[r2SCAN] AlCo2Rh2Ti2Zn [#74]: E_form = -0.7 eV atom⁻¹
[r2SCAN] GaPd4Pt4 [#139]: E_form = -0.2 eV atom⁻¹
[AM05] Ni3Pu [#221] (remark: doubtful): E_form = -0.2 eV atom⁻¹
[r²SCAN+SOC] AuMgSc [#189]: E_form = -0.7 eV atom⁻¹